At the MS1 level, Mn4N (Pm-3m) (+1.5% biaxial strain in the (110) plane) shows a magnetization M of 2.03 Bohr magnetons per atom. In experiments on unstrained Mn4N (Pm-3m), the saturation moment per atom is 0.2 μB (0 K). According to HSE12s, NpBi (neptunium bismuthide) (Fm-3m) has a magnetization M of 1.94 Bohr magnetons per atom. According to HSE12, IrNi6Ag (P4/mmm) has a magnetization M of 0.83 Bohr magnetons per atom. At the r2SCAN+SOC level, FeLuO6Sr2 (Fm-3m) shows a magnetization M of 0.30 Bohr magnetons per atom.